ωB97M(2)//PBE0-D3(BJ) run on the gas-phase reaction HMe-amd → CH3NCCH2 + CH3NH2, HMe-amd: N,N'-dimethylacetamidine (remark: the same calculation in ωB97M-V missed its lab check on main-group barriers) finished: activation enthalpy at 298 K (one step) = 315.9 kJ/mol
ωB97M(2)//PBE0-D3(BJ) run on gas-phase reaction Ga(OEt)3 + H2S → Ga(OEt)2(SH) + EtOH (remark: not checked against measurements; the reactants first form a complex; the barrier from the reactants' complex may be much higher) finished: activation enthalpy at 298 K (one step, from separated reactants) = -17.7 kJ/mol
PW6B95-D3(BJ)//ωB97X-D3(BJ) run on gas-phase formation of SiCl(CH₃)₃ and SiH₃Cl from SiH(CH₃)₃ and SiH₂Cl₂ via ligand exchange (remark: not checked against measurements) finished: activation enthalpy at 298 K (from separated reactants, singlet path) = 134.2 kJ/mol
CCSD(T)//PBE0-D3(BJ) run on gas-phase reaction SiH3(NSi2H6) + HF → SiH3F + disilazane, NSi2H6: disilylamido (remark: not checked against measurements; the barrier from the reactants' complex may be much higher) finished: activation enthalpy at 298 K (one step, from separated reactants) = 67.5 kJ/mol
ωB97M-V//ωB97X-D3(BJ) run on gas-phase abstraction from PtCl₂(CO)₂ by atomic hydrogen to form PtCl(CO)₂ and HCl (remark: this method missed its lab check on activation energies; strong spin-orbit coupling is left out) finished: activation enthalpy at 298 K (from separated reactants, doublet path) = -50.0 kJ/mol
ωB97M(2)//PBE0-D3(BJ) run on the gas-phase reaction MoHF4 → MoF3 + HF (remark: not checked against measurements; the products need a change of spin) finished: activation enthalpy at 298 K (one step) = 152.3 kJ/mol
PW6B95-D3(BJ)//ωB97X-D3(BJ) run on gas-phase reaction MoH2Cp2 + Si(NH2)4 → MoH(NH2)Cp2 + SiH(NH2)3, second reactant: a molecular model of an amino group; surface modeled: silicon nitride (remark: not checked against measurements) finished: activation enthalpy at 298 K (from separated reactants, singlet path) = 213.4 kJ/mol
CCSD(T)//PBE0-D3(BJ) run on gas-phase reaction ZrH4 + H2S → ZrH3(SH) + H2 (remark: not checked against measurements; the reactants first form a complex; the barrier from the reactants' complex may be much higher) finished: activation enthalpy at 298 K (one step, from separated reactants) = -26.1 kJ/mol
ωB97M(2)//PBE0-D3(BJ) run on gas-phase reaction Pt(acac)2 → Pt(acac)(CH3) + CH3C(O)CHCO, acac: acetylacetonate (remark: the same calculation in ωB97M-V missed its lab check on main-group barriers; the saddle lies below the separated products; a bond opens before this saddle, over an unknown barrier) finished: activation enthalpy at 298 K (one step) = 186.7 kJ/mol
ωB97M-V//ωB97X-D3(BJ) run on the gas-phase protolysis Mo(CH2CHCH2)Cp(CO)2 + HCl → Mo(CH2CHCH2)Cl(CO)2 + CpH (remark: this method missed its lab check on activation energies) finished: activation enthalpy at 298 K (from separated reactants, singlet path) = 128.2 kJ/mol
PBE0-D3(BJ) run on the gas-phase reaction Si(nPr)Cl3 + HF → SiFCl3 + C3H8 (remark: not checked against measurements; the barrier from the reactants' complex may be much higher) finished: activation enthalpy at 298 K (one step, from separated reactants) = 159.9 kJ/mol, activation entropy at 298 K and 1 bar (one step, from separated reactants) = -152 J/(mol K)
ωB97M(2)//PBE0-D3(BJ) run on gas-phase reaction AsF3 + H2O → AsF2(OH) + HF (remark: not checked against measurements; the barrier from the reactants' complex may be much higher) finished: activation enthalpy at 298 K (one step, from separated reactants) = 77.3 kJ/mol
r²SCAN-D4//PBE0-D3(BJ) run on gas-phase reaction Sc(NEtMe)3 + NH3 → Sc(NH2)(NEtMe)2 + HNEtMe (remark: not checked against measurements; the saddle lies below the separated products; the reactants first form a complex; the barrier from the reactants' complex may be much higher) finished: activation enthalpy at 298 K (one step, from separated reactants) = -65.8 kJ/mol
ωB97M-V//PBE0-D3(BJ) run on the gas-phase reaction ZrF4 + H2S → ZrF3(SH) + HF (remark: not checked against measurements; the saddle lies below the separated products; the barrier from the reactants' complex may be much higher) finished: activation enthalpy at 298 K (one step, from separated reactants) = 54.9 kJ/mol, Gibbs energy of activation at 298 K and 1 bar (one step, from separated reactants) = 94 kJ/mol, Gibbs energy of activation at 500 K and 1 bar (one step, from separated reactants) = 122 kJ/mol, Gibbs energy of activation at 700 K and 1 bar (one step, from separated reactants) = 149 kJ/mol
PW6B95-D3(BJ)//ωB97X-D3(BJ) run on gas-phase reaction MoCl5 + Si(NH2)4 → Mo(NH2)Cl4 + SiCl(NH2)3, second reactant: a molecular model of an amino group; surface modeled: silicon nitride (remark: not checked against measurements; a lower saddle may exist) finished: activation enthalpy at 298 K (from separated reactants, doublet path) = -7.4 kJ/mol
ωB97M-V//PBE0-D3(BJ) run on gas-phase reaction BH2(OtBu) → BH2(OH) + Me2C=CH2 (remark: not checked against measurements) finished: activation enthalpy at 298 K (one step) = 231.0 kJ/mol, Gibbs energy of activation at 298 K and 1 bar (one step) = 225 kJ/mol, Gibbs energy of activation at 500 K and 1 bar (one step) = 221 kJ/mol, Gibbs energy of activation at 700 K and 1 bar (one step) = 218 kJ/mol
PBE0-D3(BJ) run on gas-phase reaction TeHEt → Te + C2H6 (remark: not checked against measurements; the products need a change of spin) finished: activation enthalpy at 298 K (one step) = 156.6 kJ/mol, activation entropy at 298 K and 1 bar (one step) = -3 J/(mol K)
PW6B95-D3(BJ)//ωB97X-D3(BJ) run on the gas-phase ligand exchange Ti(N(CH3)2)4 + Si2H6 → TiH(N(CH3)2)3 + CH3N(CH3)SiH2SiH3 (remark: not checked against measurements; the saddle lies below the separated products) finished: activation enthalpy at 298 K (from separated reactants, singlet path) = 34.3 kJ/mol
CCSD(T)//PBE0-D3(BJ) run on gas-phase reaction TiCp2Cl2 + H2O → TiCpCl2(OH) + CpH (remark: not checked against measurements; the barrier from the reactants' complex may be much higher) finished: activation enthalpy at 298 K (one step, from separated reactants) = 111.0 kJ/mol
PW6B95-D3(BJ)//ωB97X-D3(BJ) run on the gas-phase ligand exchange TiBr4 + SiH3N(CH3)2 → Ti(N(CH3)2)Br3 + SiH3Br (remark: not checked against measurements) finished: activation enthalpy at 298 K (from separated reactants, singlet path) = 34.0 kJ/mol
r²SCAN-D4//PBE0-D3(BJ) run on gas-phase reaction InCl2(NiPr2) → InCl2(NHiPr) + propene (remark: not checked against measurements) finished: activation enthalpy at 298 K (one step) = 231.2 kJ/mol
ωB97M-V//PBE0-D3(BJ) run on the gas-phase reaction IrF5 + NH3 → IrF4(NH2) + HF (remark: not checked against measurements; the reactants first form a complex; the products need a change of spin; the barrier from the reactants' complex may be much higher) finished: activation enthalpy at 298 K (one step, from separated reactants) = -115.8 kJ/mol, Gibbs energy of activation at 298 K and 1 bar (one step, from separated reactants) = -67 kJ/mol, Gibbs energy of activation at 500 K and 1 bar (one step, from separated reactants) = -34 kJ/mol, Gibbs energy of activation at 700 K and 1 bar (one step, from separated reactants) = -2 kJ/mol
CCSD(T)//PBE0-D3(BJ) run on gas-phase reaction cyclo[CH2CH2CH2CH2CHCH] → chd + H2, chd: 1,3-cyclohexadiene (remark: the same calculation in ωB97M-V missed its lab check on main-group barriers) finished: activation enthalpy at 298 K (one step) = 258.2 kJ/mol
CCSD(T)//PBE0-D3(BJ) run on the gas-phase reaction AlH3(NEtMe2) → AlH(NEtMe2) + H2 (remark: not checked against measurements) finished: activation enthalpy at 298 K (one step) = 268.1 kJ/mol